A neutral Si vacancy in silicon diselenide (Ibam, No. 72) (selenium-rich, 36 atoms/cell) was studied in BLYP+D3(BJ) (remark: doubtful: it includes the strain energy of another functional's geometry), where its energy of formation equals 2.23 eV.

Neutral W on the Se site (site 4 of 4) in WMoSe4 (C2/m, No. 12) (24-atom host supercell, chemical potentials taken from the elemental phases) was studied in r2SCAN+rVV10, where its energy of formation equals 6.22 eV.

Within PBEsol, a neutral Ga vacancy (site 2 of 3) in Ga3AlAsSb3 (R3m) (under -1.5% of biaxial strain in the (0001) plane (on the ordered crystal's own axes), 32-atom cell, from the pure elements) (remark: doubtful) is found to have an energy of formation of 1.35 eV.

Neutral Pt on the Ni site (4-fold site) in Pt3Pd2Ni3Si4 (Pm, No. 6) (24-atom host supercell, chemical potentials taken from the elemental phases) was studied in MACE-MPA-0 (machine-learned potential), where its energy of formation equals -0.06 eV.

A neutral Sr vacancy in SrAlSi (P-6m2) (24-atom cell, from the pure elements) was studied in PBEsol, where its energy of formation equals 2.88 eV.

Within PBEsol, neutral Sn on the Se site in NaCl-type tin selenide (selenium-rich, 32 atoms/cell) (remark: doubtful) is found to have an energy of formation of 2.55 eV.

A neutral O interstitial in YGe2NbO8 (I-4, No. 82) (24-atom host supercell, chemical potentials taken from the elemental phases) was studied in vdW-DF-cx (remark: doubtful: it includes the strain energy of another functional's geometry), where its energy of formation equals 1.48 eV.

A neutral Sb vacancy (site 3 of 3) in Al2AsSb (P1, No. 1) (24-atom host supercell, chemical potentials taken from the elemental phases) was studied in RPBE (remark: doubtful: it includes the strain energy of another functional's geometry), where its energy of formation equals 2.92 eV.